First-principles data

crystal & space group & system & functional & computed band gap [eV] \\
\hline
monoclinic Ti$_5$TaN$_6$ & C2/m, no. 12 & - & DFT-HSE06 & 0.00 \\
tetragonal CaIrP & I4$_1$md, no. 109 & - & DFT-HSE06 & 0.00 \\
orthorhombic CaTi$_2$N$_3$ & Immm, no. 71 & - & MS-B86bl & 0.00 \\
V2MoNi & P4/mmm & - & DFT-HSE06 & 0.00 \\
tetragonal HfS(110) surface & I4$_1$md, no. 109 & thickness t = 8.3 Å & DFT (LDA) & 0.00 \\
SeO3 & P6322 & - & DFT-HSE06 & 0.29 \\
Zr3Co3ZnHg2 & Amm2 & - & DFT-HSE06 & 0.00 \\
Au8SiGeO8 & P-4 & - & r²SCAN0 & 2.44 \\